{"compound": "interstitial O near the interface of amorphous HfO2 on amorphous InGa3Zn2O8", "system": "0.7 Å into the amorphous HfO2 from interface 1, bonded to 1 O at charge +2, bonded to 2 Hf + 2 Zn at charge -2", "method": "HISS", "remark": "one site in one model; includes a wider rearrangement of the stack; not converged with the cell's size; its depth differs with its charge; the same calculation in HSE06 missed its lab check", "effective U for charge state +1 [eV]": -0.09, "effective U for charge state 0 [eV]": 1.14}
{"compound": "amorphous ZrF4", "system": "reaction Zr(NMe2)2* + 2 F* → Zr vacancy + ZrF2(NMe2)2(g) at a top Zr atom (originally bonded to 6 F), 1.39 nm² cell", "method": "rev-vdW-DF2//r²SCAN+rVV10", "remark": "not checked against measurements; a state may be metastable; one site of one small amorphous model", "energy to desorb the etch product [eV]": 2.75}
{"compound": "the aqueous equilibrium [B(C4H4O6)(OH)] + H2O ⇌ [B(C4H4O6)(OH)2]⁻ + H⁺", "system": "ligand, in any protonation state: L-tartrate", "method": "ωB97M-V/C-PCM//B3LYP-D4 with no outer waters and a literature proton hydration energy", "remark": "the same calculation in ωB97M-V/SMD missed its lab check", "pK_a at 25 °C": -2.3}
{"compound": "amorphous mixed oxide of indium, gallium and zinc in the atomic proportions 5:1:6", "system": "In atom (bonded to 4 O; to 5 O without the defect; 2.42 Å from the defect) at an O vacancy holding two H (charge +2; as one H on metal and a hydroxyl; the missing O was bonded to 2 In and 1 Ga; nearest metals Ga at 1.8 Å, In at 2.3 Å, In at 2.4 Å, Zn at 3.4 Å and Zn at 3.7 Å)", "method": "HSE06 on r²SCAN geometries", "remark": "such values missed their lab check, which had only other elements; a learned potential made the glass", "indium-115 quadrupolar coupling C_Q [MHz]": -293}
{"compound": "amorphous Ga-Zn-O with Ga:Zn = 1:2", "system": "Ga atom (with a share of the trapped electrons; neighbours O at 1.89, 1.90 and 1.97 Å; nearest metal Zn at 2.47 Å; 3.17 Å from the defect) at interstitial H (charge -1; as a hydroxyl; nearest metals Zn at 2.5 Å, Ga at 2.5 Å, Zn at 2.6 Å, Zn at 2.7 Å and Zn at 3.0 Å)", "method": "HSE06 ΔSCF on r²SCAN geometries", "remark": "not checked against measurements; a learned potential made the glass; metals trap two of the electrons, and in HSE06 such forms are almost never as stable as charge +1; includes a lasting rearrangement of the glass; without the cell's charged background, about 0.2 eV higher per unit of positive charge", "ΔBE(Ga 2p) relative to the Ga mean in the defect-free film [eV]": -0.80}
{"compound": "adsorbed Ni(CO)4 on Al-terminated NiAl(100)", "method": "rev-vdW-DF2", "remark": "this method missed its lab check; some starts fell apart, so it may be short-lived", "ΔE_ads (negative for stable adsorption) [eV]": -2.13, "formation energy w.r.t. Ni(s) + CH4(g) + H2O(g) + H2(g) [eV]": 6.03}
{"compound": "the reaction CH4* → CH3* + H* on Mo(321) precovered with 7.2 CH3 per nm²", "system": "1.11 nm² cell", "method": "optB88-vdW//rev-vdW-DF2", "remark": "not checked against measurements; the search may have missed a lower arrangement of the layer", "energy change of the surface reaction, each species adsorbed on its own [eV]": -0.27}
{"compound": "bare, unpassivated (10-10) AlN", "system": "N atom (in C2H6N; bonded to 2 C, and to Al of the surface) of the adsorbed product of the step Ti(NMe2)4 → Ti(NMe2)3* + NMe2*, at a coverage of 1.08/nm²", "method": "HSE06 ΔSCF on r²SCAN+rVV10 geometries", "remark": "its lab check passed, but had no case like this; the product may have lower forms", "N 1s binding energy (referenced to the vacuum level of the adsorbate-free surface, calibrated to one measured line) [eV]": 402.50, "N 1s binding energy shift relative to the substrate peak [eV]": 1.38}
{"compound": "amorphous In-Ga-Zn oxide (In:Ga:Zn = 2:3:1)", "system": "Ga atom (bonded to 4 O; 3.48 Å from the defect) at an O vacancy (charge 0; the missing O was bonded to 1 In and 2 Ga; nearest metals Ga at 1.6 Å, Ga at 1.6 Å, In at 2.3 Å, Ga at 3.5 Å and Ga at 3.8 Å)", "method": "DFT (r2SCAN)", "remark": "not checked against measurements; a learned potential made the glass; with the core hole its sign may differ", "initial-state contribution to the Ga 1s binding energy shift from the average over Ga atoms in the defect-free film [eV]": 0.06, "Ga 1s binding energy shift in the initial-state approximation, relative to the same atom without the defect [eV]": -0.06}
{"compound": "a-In-Sn-O (In:Sn = 5:1) containing an H_i defect", "system": "155-atom model no. 6", "method": "DD-PBE0", "remark": "a learned potential made the glass; the activation energy is too high, to judge by measurements on In-Ga-Zn oxides", "long-range diffusion barrier relative to the most stable site, q = +1 [eV]": 1.28}
{"compound": "monoclinic ZrO2", "space_group": "P21/c", "system": "Co on Zr's site, charge -1, spin 2, about C1 symmetry, nucleus: O with 1 Co at 2.11 Å and 3 Zr at 2.15 to 2.27 Å, 2.11 Å from the atom with the most spin", "method": "hybrid DFT (HSE06)", "smallest-magnitude principal value of the ¹⁷O hyperfine tensor [MHz]": -6.41, "intermediate-magnitude principal value of the ¹⁷O hyperfine tensor [MHz]": -7.73, "¹⁷O A-tensor eigenvalue of largest magnitude [MHz]": -18.6, "core-polarization contribution to the ¹⁷O isotropic hyperfine coupling constant [MHz]": 3.45}
{"compound": "bare Co(0001) substrate", "system": "ordered monolayer of the thiol C12H10S (R-SH → RS* + ½ H2, R = biphenyl-4-yl), packing density 3.81 molecules/nm², 2 per supercell", "method": "optB88-vdW on rev-vdW-DF2 geometries", "remark": "this kind of calculation missed its lab check; such changes were mostly too negative; noisy by about 0.05 eV", "ΔΦ [eV]": -1.42}